DFT results

Calculations on the (11-20) surface of FePt2Au (space group R-3m) (4.1 Å film) with DFT-PBEsol yield a N(E) within ~0.2 eV of E_F of 0.804 states/eV per atom, a DOS spin polarization near E_F of -49.32 % and a highest spin magnetic moment among all atomic sites of 3.058 Bohr magnetons.

Calculations on Cu3AgHg2Sn2S4Se4 (space group P1, triclinic) with GAM yield a volume per atom of 26.1 Å^3/atom.

Calculations on NdBr3 (space group Cmcm, orthorhombic) with HSE03 (remark: doubtful: the cells may be in different spin or electronic states, so their differences needn't come from the stated change) yield a theoretical electronic band gap of 2.57 eV.

Calculations on LaPtBi (space group P63mc) with DFT-r2SCAN yield a lattice constant a of 4.712 Å, a lattice constant c of 8.298 Å, a mass density of 11.30 g/cc, an average nearest-neighbour interatomic distance of 2.905 Å and a minimum nearest-neighbour distance of 2.782 Å.

With DFT-r2SCAN, we obtain for a neutral Rb-on-Au antisite defect in RbK3Au2P2 (space group Pm, monoclinic) (32-atom host supercell) a mean radial shift ⟨Δr⟩ of the defect's first neighbours (negative if inward) of 0.294 Å and a largest atomic shift in the host crystal of 0.504 Å.

With DFT-HSE06, we obtain for Ga incorporated on the Hg sublattice in CdHgZn2Te4 (space group P-4m2, tetragonal) (1 in every 4 substituted) a theoretical maximum bandgap in the neighbourhood of the Fermi energy of 1.097 eV and a theoretical electronic gap between occupied and empty levels of 0.000 eV.

With DFT-PBEsol, we obtain for a neutral As monovacancy in BaCrNiAs2 (space group I-4m2, tetragonal) (25-atom host supercell) a mean radial shift ⟨Δr⟩ of the defect's first neighbours (negative if inward) of -0.090 Å and a largest atomic shift in the host crystal of 0.252 Å.

With DFT-PBEsol, we obtain for Co incorporated on the Ti sublattice (12-fold site) in Ti5Te4 (space group I4/m, tetragonal) (doped with 6.67% cobalt) a lattice constant a of 9.982 Å, a lattice constant c of 3.702 Å, an avg. dopant–NN distance (12 neighbors) of 2.848 Å and a per-atom volume change ΔV/V_0 of -0.761 %.

Calculations on the CoAgCu5 (11-20) surface (space group R3m, rhombohedral) (6.5 Å thick) with DFT-PBEsol yield a surface energy of 1.69 J m⁻².

With DFT-r2SCAN, we obtain for the TiNb4Mo5 (110) surface (space group P4/mmm, tetragonal) (6.8 Å thick) (remark: doubtful) a N(E) within ~0.2 eV of E_F of 0.991 states/eV per atom.

With HSE06+D3(BJ), we obtain for Ta3WSe8 (space group Cm) a N(E) within ~0.4 eV of E_F of 0.307 states/eV per atom.

Calculations on CsCo2S2 (space group I4/mmm, tetragonal) with DFT-PBEsol yield a lattice constant a of 3.710 Å, a lattice constant c of 13.64 Å, a mass density of 5.573 g/cc, an average nearest-neighbour interatomic distance of 2.445 Å and a minimum nearest-neighbour distance of 2.194 Å.

With r²SCAN+rVV10, we obtain for the (010) surface of CuMnBiSe3 (space group P21/m) (3.9 Å film) (remark: not the ground state) a highest spin magnetic moment among all atomic sites of 4.414 Bohr magnetons.

Calculations on the Ta2NbRu (110) surface (space group Fm-3m, cubic) (9.0 Å thick) with r²SCAN+SOC yield a WF of 4.55 eV.

Calculations on Nb substituting for Ti in MoSi2-type Ti2Pd (space group I4/mmm) (1 in 18) with DFT-HSE06 yield a N(E) within ~0.4 eV of E_F of 0.507 states/eV per atom.

With vdW-DF, we obtain for a neutral As-on-Ga antisite defect (site 2 of 7) in Ga7As5Sb2 (space group Cm, monoclinic) (42-atom cell, chemical potentials of the pure elements) (remark: doubtful: it includes the strain energy of another functional's geometry) an E_f of 2.29 eV.